Task: estimate the optB86b-vdW result for MoSSe (Se-Mo-S upward) sliding atop MoSSe (S-Mo-Se upward) from AbA BcB to AbA CaC stacking (anion sites in capitals, lowest plane first, at a biaxial strain of -2%) (remark: not checked against measurements).
Answer: lattice parameter fixed to that of the isolated monolayer at the same strain 3.161 angstrom, change in the electrostatic potential offset (upper vacuum plateau minus lower) 59.2 mV, switchable vertical polarization in 2D (half the absolute difference in areal dipole density between the two states) 0.262 pC/m, monolayer 2D elastic constant C11 147.8 N/m and monolayer 2D elastic constant C12 31.8 N/m

Q: What does DD-PBE0 on HSE06 geometries give for substitutional mercury on the aluminum site (HgAl) in α-alumina (R-3c) (charge +2, spin 1/2, about C1 symmetry, nucleus: Hg with 6 O at 2.00 to 2.18 Å, part of the defect, 2.18 Å from the atom with the most spin)?
A: The local spin population from Voronoi analysis is 0.164 electrons.

Q: What does HSE06 ΔSCF on r²SCAN+rVV10 geometries give for a surface O atom (bonded to Ge, and to Si of the adsorbate; level with the adsorbate-free surface's top heavy atom) beside the adsorbed product of the step O-H* + SiH2(NEt2)2 → O-SiH2(NEt2)* + HNEt2 on OH/H-terminated Ge(100)-(2×1) (one of each per dimer, all OH on the same side of the dimer row) (θ = 0.78 nm⁻²) (remark: its lab check passed, but had no case like this; the product may have lower forms)?
A: The E_B(O 1s) (adsorbate-free surface E_vac = 0, calibrated to one experimental line) is 535.63 eV.

Q: What does PBEsol give for the band of the C-C stretch of CH3 bonded to C (mixed with the N-C stretch of CH2 bonded to C and N; the 3rd highest in wavenumber of 3 such; one mode per cell) at the reacting site after the step Hf(NEtMe)4 → Hf(NEtMe)3* + NEtMe* on clean β-Si3N4(0001) surface (cell area 1.5 nm²) (remark: such values missed their lab check in r2SCAN+rVV10; the product may have lower forms)?
A: The ω_harm is 898 cm-1.

Task: estimate the ωB97M-V//ωB97X-D3(BJ) result for the gas-phase dissociative ionization e⁻ + SbH2(NHtBu) → SbH(NHtBu) + H⁺ + 2 e⁻ (remark: not checked against measurements).
Answer: thermochemical threshold at 0 K 16.10 eV

Q: What does CCSD(T)//ωB97X-D3(BJ) give for the gas-phase ligand exchange TiHCl3 + SiH4 → TiH2Cl2 + SiH3Cl (remark: not checked against measurements; the saddle lies below the separated products; its basis overbinds saddles with such heavy atoms, so the barrier is probably too low)?
A: The ΔH‡(298 K) relative to separated reactants on the singlet surface is 95.7 kJ/mol.

Task: estimate the rev-vdW-DF2 result for CCC adsorbed on Al/Cu-terminated η2-CuAl(001) (axes b < c < a).
Answer: shortest C-Al distance (adsorbate C, surface Al) 2.03 angstrom, shortest C-Cu distance (adsorbate C, surface Cu) 2.15 angstrom and longest C–C bond in the adsorbed species 1.37 angstrom

Task: estimate the PBEsol on r²SCAN geometries result for substitutional vanadium on the molybdenum site in hexagonal MoC (molybdenum monocarbide) (P-6m2) (chemical potentials bounded by the elemental phases or spontaneous vacancy formation, competing compounds not considered) (remark: not checked against measurements).
Answer: heat of solution of bulk vanadium at the Mo-rich limit 0.12 eV and heat of solution of bulk vanadium at the C-rich limit -0.33 eV

Task: estimate the HISS result for the complex formed by an oxygen interstitial and hydrogen in an interstitial position (O_{i}–H_{i}) in monoclinic hafnium oxide (P2_1/c) (μ_tot(q = +2) = 1 μB, μ_tot(q = +1) = 0 μB, q = +2 in a metastable atomic configuration) (remark: the pair isn't bound at some charges; the carrier changes its orbital on the way; one charge is only metastable; the host also self-traps holes; from an extrapolated curve; such barriers missed their lab check, and real ones can be far lower).
Answer: hole capture barrier from Marcus theory (initial charge state +1) 0.10 eV

Q: What does LAK on r²SCAN geometries give for an In atom (with a share of the trapped electrons; neighbours O at 2.10, 2.10, 2.44 and 2.47 Å; nearest metal Ga at 2.66 Å; 1.86 Å from the defect) at an O vacancy (charge 0; the missing O was bonded to 1 In and 2 Ga; nearest metals Ga at 1.6 Å, In at 1.9 Å, Ga at 2.4 Å, Zn at 2.8 Å and In at 3.6 Å) in amorphous In-Ga-Zn oxide (In:Ga:Zn = 1:2:1) (remark: such values missed their lab check, which had only other elements; a learned potential made the glass)?
A: The C_Q(¹¹⁵In) is 343 MHz and the electric-field-gradient (EFG) asymmetry η is 0.86.

Task: estimate the ωB97M-V//ωB97X-D3(BJ) result for the gas-phase dissociative electron attachment e⁻ + MoCl(NCMe)2 → Mo(NCMe)2 + Cl⁻ (NCMe: acetonitrile) (remark: not checked against measurements).
Answer: thermochemical threshold at 0 K 1.03 eV

Q: What does B3LYP-D4/C-PCM give for the aqueous cleavage of the Si-O bond of SiF3-OHf(OH)3 (a cluster model of a silicate of Hf) by F⁻ (3 further explicit waters, etchant at 1 mol/L, associative path) (remark: this method missed its lab check; the metal has fewer neighbors than in many solids, so may react far more easily than its film; the metal may hold too few waters; forms with a further bridge, which can be much lower, were left out)?
A: The free energy rise between the two structures that determine the ωB97M-V barrier (25 °C) is 39.0 kJ/mol.